Computed values

| Crystal | System | Functional | Remark | Result |
|---|---|---|---|---|
| amorphous phase of In-Ga-Zn-O with 2:1:3 cation stoichiometry | O atom (bonded to 2 In and 2 Zn; 3.85 Å from the defect) at interstitial H (charge -1; as a hydroxyl; nearest metals Zn at 2.5 Å, Zn at 2.5 Å, Zn at 2.6 Å, In at 2.7 Å and In at 2.7 Å) | LAK on r²SCAN geometries | such values missed their lab check; a learned potential made the glass; metals trap two of the electrons, and in HSE06 such forms are almost never as stable as charge +1; includes a lasting rearrangement of the glass | ¹⁷O quadrupolar coupling constant C_Q -2.31 MHz |
| amorphous InGaZnO4 (cooled at 270 K/ps) | O atom (bonded to 1 Ga and 3 Zn at 1.92 to 2.31 Å), defect-free, quenched sample 8 | r²SCAN with semicore states | such values missed their lab check; a learned potential made the glass | ¹⁷O quadrupolar coupling constant C_Q -2.93 MHz |
| a-Ga<sub>2</sub>O<sub>3</sub> | O atom (bonded to 3 Ga; 3.59 Å from the defect) at interstitial H (charge -1; as H on metal; nearest metals Ga at 1.6 Å, Ga at 1.7 Å, Ga at 2.5 Å, Ga at 2.6 Å and Ga at 3.2 Å) | LAK on r²SCAN geometries | such values missed their lab check; a learned potential made the glass; usually not the lowest form at this charge | ¹⁷O quadrupolar coupling constant C_Q 4.77 MHz |
| amorphous In-Ga-Zn oxide (In:Ga:Zn = 1:3:2) | O atom (bonded to 1 In, 2 Ga and 1 Zn at 1.88 to 2.30 Å), defect-free, quenched sample 3 | HSE06 on r²SCAN geometries | such values missed their lab check; a learned potential made the glass | ¹⁷O quadrupolar coupling constant C_Q -2.02 MHz |
| amorphous In-Ga-Zn oxide (In:Ga:Zn = 1:1:2) | O atom (bonded to 1 In, 1 Ga and 1 Zn; 2.84 Å from the defect) at interstitial H (charge -1; as a hydroxyl; nearest metals Zn at 2.3 Å, Zn at 2.3 Å, Ga at 2.5 Å, Ga at 2.8 Å and In at 3.0 Å) | HSE06 on r²SCAN geometries | such values missed their lab check; a learned potential made the glass; metals trap two of the electrons, and in HSE06 such forms are almost never as stable as charge +1 | ¹⁷O quadrupolar coupling constant C_Q 4.90 MHz |
| amorphous In2O3 | O atom (bonded to 4 In; 3.07 Å from the defect) at interstitial H (charge -1; as H on metal; nearest metals In at 1.9 Å, In at 2.0 Å, In at 2.9 Å, In at 3.1 Å and In at 3.1 Å) | LAK on r²SCAN geometries | such values missed their lab check; a learned potential made the glass; usually not the lowest form at this charge | ¹⁷O quadrupolar coupling constant C_Q -2.03 MHz |
| amorphous In-Zn oxide (In:Zn = 1:2) | O atom (bonded to 3 In and 1 Zn; 3.94 Å from the defect) at interstitial H (charge -1; as a hydroxyl; nearest metals In at 2.6 Å, Zn at 2.7 Å, In at 2.8 Å, Zn at 2.8 Å and Zn at 2.9 Å) | r2SCAN | such values missed their lab check; a learned potential made the glass; metals trap two of the electrons, and in HSE06 such forms are almost never as stable as charge +1; includes a lasting rearrangement of the glass | ¹⁷O quadrupolar coupling constant C_Q -2.86 MHz; asymmetry parameter of the nuclear quadrupole interaction 0.39 |
| amorphous phase of In-Ga-Zn-O with 1:1:4 cation stoichiometry | O atom (neighbours Ga at 1.81 Å (which has 4 O), Zn at 1.94 Å (4 O), Ga at 1.98 Å (4 O); 2.94 Å from the defect) at an O vacancy (charge 0; the missing O was bonded to 1 In, 1 Ga and 2 Zn; nearest metals Ga at 1.6 Å, Zn at 1.7 Å, In at 2.4 Å, Zn at 2.6 Å and Zn at 3.3 Å) | LAK on r²SCAN geometries | such values missed their lab check; a learned potential made the glass | ¹⁷O quadrupolar coupling constant C_Q 4.67 MHz; asymmetry parameter of the nuclear quadrupole interaction 0.32 |